[r²SCAN ΔSCF on r²SCAN+rVV10 geometries] amorphous SiO2 with 4.1 OH per nm², C atom (in a molecule with no bond to the surface; bonded to 3 H and O; one of 3 alike) of intact adsorbed Si(nPr)(OMe)3, coverage 0.69 per nm² (remark: not checked against measurements; one small patch, and a learned potential made the glass; the surface is metastable, as it has a lower form): core-level C 1s binding-energy shift (relative to C bonded to 3 H and O in gaseous Si(nPr)(OMe)3) = -0.16 eV, initial-state part of the C 1s shift (relative to C bonded to 3 H and O in gaseous Si(nPr)(OMe)3) = 0.47 eV, final-state (screening) part of the C 1s shift (relative to C bonded to 3 H and O in gaseous Si(nPr)(OMe)3) = -0.63 eV
[r²SCAN ΔSCF on r²SCAN+rVV10 geometries] pristine copper (111) substrate, C atom (bonded to 3 H and S) of intact adsorbed MeSO3H, θ = 1.14 nm⁻² (remark: not checked against measurements): core-level C 1s binding-energy shift (relative to C bonded to 3 H and S in gaseous MeSO3H, after adding the adsorbate-free surface's work function) = -1.60 eV, initial-state part of the C 1s shift (relative to C bonded to 3 H and S in gaseous MeSO3H, after adding the adsorbate-free surface's work function) = 0.36 eV, final-state (screening) part of the C 1s shift (relative to C bonded to 3 H and S in gaseous MeSO3H, after adding the adsorbate-free surface's work function) = -1.96 eV
[HSE06 ΔSCF on r²SCAN+rVV10 geometries] a-Al2O3 with OH coverage of 7.2 nm⁻², C atom (bonded to O and 2 C; C-O 1.25 Å, C-C 1.39 to 1.54 Å) of intact adsorbed hexafluoroacetylacetone (enol), θ = 0.90 nm⁻² (remark: not checked against measurements; one small patch, and a learned potential made the glass; the surface is metastable, as it has a lower form; less sure, as electrons probably drifted into a level that the hole pulls down): ΔEB(C 1s) vs. C bonded to O and 2 C in Hhfac(g) (heavy-neighbor distances 1.23, 1.43 and 1.54 Å) = -1.35 eV
[r²SCAN ΔSCF on r²SCAN+rVV10 geometries] pristine ruthenium (0001) substrate, C atom (bonded to 3 H and C) of intact adsorbed EtSH, θ = 0.99 nm⁻² (remark: not checked against measurements; at best metastable, as a reacted form is lower): core-level C 1s binding-energy shift (relative to C bonded to 3 H and C in gaseous EtSH, after adding the adsorbate-free surface's work function) = -0.68 eV, initial-state part of the C 1s shift (relative to C bonded to 3 H and C in gaseous EtSH, after adding the adsorbate-free surface's work function) = 1.30 eV, final-state (screening) part of the C 1s shift (relative to C bonded to 3 H and C in gaseous EtSH, after adding the adsorbate-free surface's work function) = -1.98 eV
[HSE06 ΔSCF on r²SCAN+rVV10 geometries] a-HfO2 with OH coverage of 6.7 nm⁻², C atom (in CO2; bonded to 2 O, and to O of the surface) of reacted CO2 (turned into CHO3 (with OH from the slab, on Hf)), θ = 0.84 nm⁻² (remark: not checked against measurements; one small patch, and a learned potential made the glass; other products may be lower; less sure, as electrons probably drifted into a level that the hole pulls down): XPS chemical shift of C 1s vs. C bonded to 2 O in CO2(g) = -3.47 eV
[RPBE ΔSCF on r²SCAN+rVV10 geometries] bare NiAl(110) surface, C atom (bonded to 3 H and C) of intact adsorbed acetic acid, θ = 1.08 nm⁻² (remark: not checked against measurements; at best metastable, as a reacted form is lower; the hole is probably overscreened in this small cell; a charge-transfer final state, so the main line may lie higher): vacuum-referenced C 1s binding-energy shift (work function of the adsorbate-free surface added) vs. gas-phase AcOH (C bonded to 3 H and C) = -0.52 eV
[HSE06 ΔSCF on r²SCAN+rVV10 geometries] bare a-InGaZnO4 surface, C atom (bonded to 3 H and C) of intact adsorbed Pt(MeCp)Me3, θ = 0.86 nm⁻² (remark: not checked against measurements; one small patch, and a learned potential made the glass): core-level C 1s binding-energy shift (relative to C bonded to 3 H and C in gaseous Pt(MeCp)Me3) = 0.39 eV
[PBEsol ΔSCF on r²SCAN geometries] HfZrO4 (Pc), C on O's site next to C on O's site, polar orthorhombic phase, Hf and Zr in alternate (001) planes, charge 0, on the O site with 2 Hf at 2.12 to 2.24 Å and 2 Zr at 2.15 to 2.26 Å and the O site with 2 Hf at 2.13 to 2.25 Å and 2 Zr at 2.13 to 2.26 Å, atom: C with 1 C at 1.36 Å, 2 Zr at 2.18 to 2.21 Å and 2 Hf at 2.32 to 2.58 Å, part of the defect (remark: such values missed their lab check): C 1s XPS chemical shift vs. C on the O site (q = -2) = 2.38 eV
[RPBE ΔSCF on r²SCAN+rVV10 geometries] bare Mo(110), C atom (in C11H13Hf; bonded to H, 2 C and Hf; one of 9 alike) of reacted HfCp2Me2 (split into C11H13Hf (on Mo) and CH3 (on Mo)), coverage 0.89 per nm² (remark: not checked against measurements; other products may be lower): core-level C 1s binding-energy shift (relative to C bonded to H, 2 C and Hf in gaseous HfCp2Me2, after adding the adsorbate-free surface's work function) = -0.81 eV
[r²SCAN ΔSCF on r²SCAN+rVV10 geometries] pristine tungsten (110) substrate, C atom (in C8H13Pt; bonded to 3 H and Pt, and to W of the surface) of reacted Pt(MeCp)Me3 (split into C8H13Pt (on W) and CH3 (on W)), θ = 0.88 nm⁻² (remark: not checked against measurements; other products may be lower): C 1s binding energy plus the adsorbate-free surface's work function, minus the 1s binding energy of C bonded to 3 H and Pt in gas-phase Pt(MeCp)Me3 = -0.48 eV, initial-state part of the C 1s shift (relative to C bonded to 3 H and Pt in gaseous Pt(MeCp)Me3, after adding the adsorbate-free surface's work function) = 2.27 eV, final-state (screening) part of the C 1s shift (relative to C bonded to 3 H and Pt in gaseous Pt(MeCp)Me3, after adding the adsorbate-free surface's work function) = -2.75 eV
[HSE06 ΔSCF on r²SCAN+rVV10 geometries] (2×1)-reconstructed Si(100) surface with each dimer atom capped by one H, C atom (in C7H10Ru; bonded to 3 H and C) of the adsorbed product of the step Si-H* + Ru(EtCp)(dmpd) → Si-Ru(EtCp)* + Hdmpd (dmpd = 2,4-dimethylpentadienyl), θ = 0.85 nm⁻² (remark: not checked against measurements; the product may have lower forms): core-level C 1s binding-energy shift (relative to C bonded to 3 H and C in gaseous Ru(EtCp)(dmpd), 1.52 Å from its heavy neighbour) = -0.52 eV
[RPBE ΔSCF on r²SCAN+rVV10 geometries] bare Co(0001), C atom (bonded to 2 O and C) of intact adsorbed acetic acid, coverage 1.19 per nm² (remark: not checked against measurements): vacuum-referenced C 1s binding-energy shift (work function of the adsorbate-free surface added) vs. gas-phase AcOH (C bonded to 2 O and C) = -2.88 eV
[HSE06 ΔSCF on r²SCAN geometries] zinc-blende boron nitride, C_B-H_i complex, charge 0, atom: C with 1 H at 1.08 Å and 3 N at 1.48 Å, part of the defect (remark: such values missed their lab check): C 1s XPS chemical shift vs. C on the N site (q = -1) = 5.49 eV
[HSE06 ΔSCF] nitrided SiO2 layer on the basal faces of 4H-SiC, C atom (bonded to 1 C at 1.67 Å and 3 Si at 1.89 to 1.92 Å; 0.0 Å from the defect's centre; at the interface at the Si face (0001) of 4H-SiC) at a C dangling bond (backed by three Si, a C adatom over a second-layer C) (charge +1; at the interface at the Si face (0001) of 4H-SiC) in a stack (remark: atoms' shifts narrowly missed their lab check; one small model of the interface): C 1s core-level shift (CLS) referenced to the average binding energy inside the 4H-SiC with the defect absent = 2.18 eV
[r²SCAN ΔSCF on r²SCAN+rVV10 geometries] hydroxylated hexagonal La2O3(0001) surface at a coverage of 10.0 OH nm⁻², C atom (in C3H9Si; bonded to 3 H and Si; one of 3 alike) of the adsorbed product of the step O-H* + SiMe3(NMe2) → O-SiMe3* + HNMe2, θ = 0.83 nm⁻² (remark: not checked against measurements; one of several forms of this termination; the surface is metastable, as it has a lower form; the product may have lower forms; a little less sure, as it converged slowly): C 1s binding energy shift vs. C bound to 3 H and Si in gas-phase DMATMS = -1.51 eV, relaxation contribution to the C 1s XPS chemical shift (referenced to C with 3 H and one Si as bonded neighbors in TMSDMA vapor) = -1.07 eV
[r²SCAN ΔSCF on r²SCAN+rVV10 geometries] pristine iridium (111) substrate, C atom (in C9H15Pt; bonded to 3 C and Pt) of the adsorbed product of the step Pt(MeCp)Me3 → C9H15Pt* + H* (Pt(MeCp)Me3 dissociates at a C-H bond of the ring's methyl), θ = 0.98 nm⁻² (remark: not checked against measurements; the product may have lower forms): core-level C 1s binding-energy shift (relative to C bonded to 3 C and Pt in gaseous Pt(MeCp)Me3, after adding the adsorbate-free surface's work function) = 0.08 eV, initial-state part of the C 1s shift (relative to C bonded to 3 C and Pt in gaseous Pt(MeCp)Me3, after adding the adsorbate-free surface's work function) = 2.66 eV, final-state (screening) part of the C 1s shift (relative to C bonded to 3 C and Pt in gaseous Pt(MeCp)Me3, after adding the adsorbate-free surface's work function) = -2.58 eV